DFT results

Calculations on a neutral As vacancy (site 3 of 4) in Ga2AlPAs2 (P3m1) (48-atom cell) with HSE06 yield a calculated largest gap near E$_{F}$ of 0.346 eV and a calculated ε(lowest unoccupied) − ε(highest occupied) of 0.000 eV.
With HSEsol, we obtain for vanadium-site W (W(V)) in a sheet of VPtSe4 (1-in-6 replacement) (remark: doubtful) a calculated largest gap near E$_{F}$ of 0.989 eV and a calculated ε(lowest unoccupied) − ε(highest occupied) of 0.989 eV.
Calculations on a neutral Rb vacancy (site 3 of 3) in Rb3KCu2P2 (Pm) (32-atom cell) with HSE06 yield a calculated largest gap near E$_{F}$ of 1.513 eV and a maximum site-projected spin moment of 0.078 μB.
With HSE06, we obtain for ordered CdS$_{0.2}$Se$_{0.8}$ (Cm, #8) a calculated largest gap near E$_{F}$ of 1.581 eV and a calculated ε(lowest unoccupied) − ε(highest occupied) of 1.581 eV.
With HSE06, we obtain for Cl substituting for S in CoPS (P213) (1 in 8) a calculated largest gap near E$_{F}$ of 1.724 eV and a calculated ε(lowest unoccupied) − ε(highest occupied) of 0.000 eV. Measurements on undoped CoPS (pyrite-type derivative, tetragonal) find a band gap of 0.4 eV (298 K).
With HSE06+D3(BJ), we obtain for P substituting for Sb (next to 3 Se and 3 Te) in Sb2Se2Te (R3m) (1 in 14) a calculated largest gap near E$_{F}$ of 0.519 eV and a calculated ε(lowest unoccupied) − ε(highest occupied) of 0.519 eV.
With GW (G0W0@r²SCAN), we obtain for In$_{2}$Al$_{5}$As$_{5}$Sb$_{2}$ (Cm, #8) a calculated largest gap near E$_{F}$ of 1.350 eV and a calculated ε(lowest unoccupied) − ε(highest occupied) of 1.350 eV.
Calculations on K$_{2}$MoO$_{3}$S (P-1, #2) with HSE06 yield a calculated largest gap near E$_{F}$ of 4.167 eV and a calculated ε(lowest unoccupied) − ε(highest occupied) of 4.167 eV.